DFT results

## non-crystalline Ge39Sb10Te51
r2SCAN+rVV10 results
remark: a learned potential made the glass
mass per unit volume: 5.625 g/cm3
Young modulus: 26.565 GPa
average CN: 2.913
mean bond length: 2.762 Å
formation energy per atom: 0.053 eV per atom

## non-crystalline Sr20Ti20O60 (at.%), interstitial Cl atom, arithmetic mean over sites, Fermi level at EV, with respect to molecular Cl2
r²SCAN results
remark: the same calculation in HSE06 failed its lab check; a learned potential made the glass
formation energy of the defect with charge +1: -0.40 eV
formation energy of the defect with charge 0: 0.54 eV
formation energy of the defect with charge -1: 1.06 eV